Calculated properties

PtAl2 (space group Fm-3m), free-standing 0.47 nm diameter [100] nanowire, 6 atoms per repeat, as Al4Pt2
functional: r²SCAN
mean bond-length relaxation (d$_{relaxed}$ − d$_{ideal}$)/d$_{ideal}$ from the ideal cut: -3.3 %
maximum transverse internuclear separation d$_{max}$ in the wire: 2.9 Å

niobium monoarsenide (space group No. 109), free-standing wire, 1.65 nm across and running along [100],, wire stoichiometry Nb$_{21}$As$_{21}$, 42 atoms in the 1D unit cell
functional: r²SCAN
remark: partly reconstructed from the ideal cut; magnetic here, unlike the bulk, perhaps spuriously
mean bond-length relaxation (d$_{relaxed}$ − d$_{ideal}$)/d$_{ideal}$ from the ideal cut: 0.8 %
maximum transverse internuclear separation d$_{max}$ in the wire: 16.2 Å